The recoil ejection of SiHCl from the surface of H/Si(100)-(2×1) (1 H per dimer atom) + HCl (2.5 nm⁻²) (SiHCl group with 2 Si–Si bonds to the solid and its Si at 3.12 Å below the outermost atom, launched as a whole with 7.115 eV along the outward normal, 1.18 nm² surface cell, T = 0 K, single trajectory) was studied in r2SCAN molecular dynamics, where its gain in potential energy (at 12.81 fs) equals 0.97 eV, its gain in potential energy (at 25.02 fs) equals 2.24 eV, its gain in potential energy (at 40.3 fs) equals 3.51 eV, its gain in potential energy (at 60.1 fs) equals 4.80 eV, its gain in potential energy (at 97.5 fs) equals 5.68 eV and its gain in potential energy (at 143.7 fs) equals 5.06 eV.